{"formula": "non-crystalline In–Ga–Zn oxide with [In]:[Ga]:[Zn] = 1:3:6", "case": "O atom (bonded to 4 Zn; 3.41 Å from the defect) at an O vacancy (charge 0; the missing O was bonded to 1 Ga and 2 Zn; nearest metals Zn at 1.3 Å, Ga at 1.6 Å, Ga at 2.8 Å, Zn at 2.9 Å and Zn at 3.4 Å)", "xc": "r2SCAN", "remark": "such values missed their lab check; a learned potential made the glass", "¹⁷O quadrupolar coupling constant C_Q [MHz]": 3.04, "asymmetry parameter of the nuclear quadrupole interaction": 0.88}
{"formula": "Si–Si bond rupture in aqueous medium with HF as the etching species (silicon represented by the cluster SiH(SiH3)2–SiH3)", "case": "no further explicit waters, etchant at 1 mol/L, direct path with no adduct", "xc": "DLPNO-CCSD(T)/CBS//B3LYP-D4 plus ωB97M-V/SMD solvation", "remark": "this method missed its lab check", "ΔG of the reactant complex vs. separated reactants (25 °C) [kJ/mol]": 18.8, "Gibbs free energy of the TS relative to separated reactants, Si-F formation with Si-Si cleavage and H transfer, at 25 °C [kJ/mol]": 202.8, "G_rel of the product complex (25 °C, reference: infinitely separated reactants) [kJ/mol]": -58.8}
{"formula": "4H-SiC(11-20) with 0.9 O per nm² adsorbed onto the initially bare surface", "case": "reaction H2O(g) → O(surface) + H2(g), surface unit cell of 1.07 nm²", "xc": "rev-vdW-DF2//r²SCAN+rVV10", "remark": "r2SCAN+rVV10 missed its lab check on metals; a rebuilt layer, which a real surface needn't reach; this coverage is unstable against its neighbours, or a lower structure was missed", "integral reaction energy at this coverage, averaged from zero coverage [eV]": -0.56}
{"formula": "SiH3N(CH3)2 adsorbed on Si-terminated MnP-structured RhSi(011) (b < a < c) precovered with 7.6 Cl nm⁻²", "case": "1.58 nm² surface supercell", "xc": "r²SCAN+rVV10//rev-vdW-DF2", "remark": "the same calculation in rev-vdW-DF2 missed its lab check on clean surfaces; the layer rearranges into a higher form than its reference, and a lower one may exist", "binding energy to the surface (negative if bound) [eV]": -1.14}
{"formula": "amorphous InGaO_x (In/Ga = 2/1)", "case": "O atom (neighbours Ga at 2.03 Å (which has 5 O), In at 2.08 Å (4 O), In at 2.14 Å (6 O); 2.39 Å from the defect) at an O vacancy (charge +2; the missing O was bonded to 4 In; nearest metals In at 2.2 Å, In at 2.4 Å, In at 2.6 Å, In at 2.7 Å and In at 3.5 Å)", "xc": "r²SCAN ΔSCF", "remark": "not checked against measurements; a learned potential made the glass; without the cell's charged background, about 0.2 eV higher per unit of positive charge", "O 1s core-level shift (CLS) from the mean O binding energy in the pristine film [eV]": -0.17}
{"formula": "aqueous reaction with reactants H2O2 and Ti(OH)3(NHTiF3) and products TiF3(OOH) and Ti(OH)3(NH2)", "case": "undissociated species, c = 1 mol/L, pure H2O as implicit solvent only", "xc": "PBE0-D3(BJ)/SMD//B3LYP-D4", "remark": "checked against only a few measurements", "reaction Gibbs energy Δ_rG at 25 °C [kJ/mol]": -79.0}
{"formula": "titanium trialuminide (TiAl3)", "sg": "I4/mmm", "case": "vacancy-mediated Mn diffusion, from substitutional Mn on the Al sublattice plus an Al vacancy, the most stable pair having Mn on an Ti site", "xc": "PBEsol on r²SCAN geometries", "remark": "not checked against measurements; a lower, disordered structure isn't counted; the host rearranges differently round the pair and the lone vacancy", "solute–vacancy binding enthalpy at 0 K (positive when the pair is bound) [eV]": 0.24}
{"formula": "silicon nitride wet-etch step in which water, aided by H3PO4, cleaves the Si–N bond of Si(NH2)2-NH in the ring cluster model Si(NH2)2NH(SiH2NH)3 in aqueous solution", "case": "plus 3 explicit H2O, etchant conc. 1 M, proceeding associatively", "xc": "ωB97M-V/C-PCM//B3LYP-D4", "remark": "this method missed its lab check; the change with temperature is unreliable; probably overstates the barrier, as another protonated group would leave first; another path, with a much lower barrier, may be taken instead; ωB97M-V's Si-N barriers are far below those from measured etch rates", "log10 of the per-bond transition state theory rate in s⁻¹ at 80 °C in 1 M etchant": 4.8, "log10 of the per-bond transition state theory rate in s⁻¹ at 160 °C in 1 M etchant": 4.5}
{"formula": "HZO (HfZrO4)", "sg": "Pc", "case": "(C_O + La_Hf) complex, polar orthorhombic phase, alternating Hf/Zr (001) layers, charge state -1, O site coordinated by 2 Hf (2.12–2.24 Å) and 2 Zr (2.15–2.26 Å)", "xc": "r2SCAN", "net Bader charge of one zirconium atom located 2.8 Å from the centre of the defect [e]": 2.56, "net Bader charge of one oxygen atom located 3.0 Å from the centre of the defect [e]": -1.35, "net Bader charge of one oxygen atom located 3.1 Å from the centre of the defect [e]": -1.32, "mean QTAIM charge q(O) of 2 atoms 3.2 Å from the centre of the defect [e]": -1.32, "net Bader charge of one oxygen atom located 3.3 Å from the centre of the defect [e]": -1.33, "net Bader charge of one oxygen atom located 3.7 Å from the centre of the defect [e]": -1.31}
{"formula": "non-crystalline In–Ga–Zn oxide with [In]:[Ga]:[Zn] = 1:1:2", "case": "O atom (bonded to 3 In at 2.05 to 2.07 Å), defect-free quenched configuration #7", "xc": "r2SCAN", "remark": "such values missed their lab check; a learned potential made the glass", "¹⁷O quadrupolar coupling constant C_Q [MHz]": 4.92, "asymmetry parameter of the nuclear quadrupole interaction": 0.51}
{"formula": "zinc-blende InP", "sg": "F-43m", "case": "Si on P's site, charge 0, spin 1/2, about Cs symmetry, nucleus: P with 4 In at 2.56 to 2.59 Å, 4.14 Å from the atom with the most spin, mean of 2 alike", "xc": "PBEsol on HSE06 geometries", "remark": "sensitive to the k-mesh; the isotropic part lacks core polarization; in a test radical the isotropic part was over 25% off the all-electron value", "isotropic hfcc a(³¹P) [MHz]": 17.6, "³¹P anisotropic hyperfine coupling constant b (A∥ = a + 2b) [MHz]": 16.5}
{"formula": "HfAl2O5 glass", "case": "one Ar atom, energetically preferred site in one glass model, centered 0.64 Å from the nearest atom of the unperturbed network, closest approach Ar–Al at 2.63 Å", "xc": "rev-vdW-DF2 on r²SCAN+rVV10 geometries", "remark": "not checked against measurements; a learned potential made the glass; bonds of the glass change", "insertion energy (from the gas phase, negative when bound) [eV]": 1.39}